Computed values

We ran r2SCAN meta-GGA on Zr3CoAs2 in Pnma and found that its DOS(E_F) is 0.53 per eV per atom.
When KTl in P63/mmc is calculated with r2SCAN meta-GGA, the DOS(E_F) is 0.15 per eV per atom.
When VRh2Ge in Cmcm is calculated with r2SCAN meta-GGA, the DOS(E_F) is 0.62 per eV per atom.
We ran r2SCAN meta-GGA on Lu3Al2 in P42/mnm and found that its DOS(E_F) is 0.59 per eV per atom.
When Zn4MgLa2Si3 in P-4m2 is calculated with r2SCAN meta-GGA, the DOS(E_F) is 0.21 per eV per atom.
When In5Ag5Ba2 in Amm2 is calculated with r2SCAN meta-GGA, the DOS(E_F) is 0.39 per eV per atom.
We ran r2SCAN meta-GGA on AlMg2Sr in Cmcm and found that its DOS(E_F) is 0.47 per eV per atom.
We ran r2SCAN meta-GGA on Cu2HfScGe2 in P3m1 and found that its DOS(E_F) is 0.38 per eV per atom.